When ScSCl in Pmmn is calculated with r2SCAN+rVV10, the enthalpy of formation is -2.3 eV/atom.